## tetragonal Al3 Ru2 (No. 139), mercury at the aluminum position (HgAl) (next to 6 Al and 8 Ru), 1 in 15
MACE-MPA-0 (machine-learned potential) results
substitution energy: 2.83 eV

## Ge3Bi2Te6 (Cm), B substituting for Ge (site 2 of 3), 1 in 9
LDA results
remark: doubtful
density of states within about 0.4 eV of the Fermi level: 0.281 states/eV per atom